DFT results

Task: estimate the PET-OMAD-S+D3(BJ) (machine-learned potential) result for a C dopant on a N site in Ga4NP2As (Cm) (1 in 4).
Answer: substitution energy 2.03 eV